compound & symmetry & case & theory & remark & surface energy [J/m²] \\
\hline
MgAuZn2 & I4/mmm & (100) facet, 10.1 Å thick & HSE06 hybrid DFT & doubtful: it includes the strain energy of another functional's geometry & 1.03 \\
Na3LiWO5 & P-1 & (001) facet, 14.1 Å thick & r2SCAN+D3(BJ) & - & 0.81 \\
Ba3CrN3 & P63/m & (0001) facet, 10.8 Å thick & GGA-PBEsol & - & 0.56 \\
Ca8Y & I4/mmm & (001) facet, 10.9 Å thick & SevenNet-0 (machine-learned potential) & - & 0.30 \\
RbAuSeS2 & C2/c & (100) facet, 9.1 Å thick & r2SCAN meta-GGA & doubtful: the cells may differ in a second way, such as a distortion that only some of them made, so their differences needn't come from the stated change & 0.20 \\
V3Cr & P4/mmm & (110) facet, 6.2 Å thick & GGA-PBEsol & - & 2.97 \\
TiMoGe4 & F222 & (110) facet, 6.4 Å thick & HSEsol & doubtful: it includes the strain energy of another functional's geometry & 1.46 \\
Ca8PN4 & F-43m & (001) facet, 10.5 Å thick & optPBE-vdW & doubtful: it includes the strain energy of another functional's geometry & 0.52 \\
V8Co & I4/mmm & (110) facet, 18.5 Å thick & MEAM (force field) & - & 2.58 \\
Ti7Co6 & R-3m & (10-11) facet, 8.3 Å thick & MACE-MPA-0 (machine-learned potential) & - & 2.33 \\
Rh8Cu & I4/mmm & (110) facet, 22.6 Å thick & r2SCAN meta-GGA & - & 2.54 \\
LaTi2Ga4 & I4/mmm & (100) facet, 6.8 Å thick & HSE06 hybrid DFT & doubtful: it includes the strain energy of another functional's geometry & 1.45 \\
Ti4CoAl3 & Cm & (010) surface, 7.5 Å film & HSE06 hybrid DFT & doubtful: it includes the strain energy of another functional's geometry & 1.96 \\
In5NAs3Sb & R3m & (11-20) surface, 6.3 Å film & r2SCAN+SOC & doubtful: it includes the strain energy of another functional's geometry & 0.44 \\
CdHg4S2Se3 & Imm2 & (100) surface, 6.4 Å film & PET-OMAD-S+D3(BJ) (machine-learned potential) & - & 0.48 \\
CoNi3 & R-3m & (11-20) surface, 4.9 Å film & MACE-MPA-0 (machine-learned potential) & - & 2.61 \\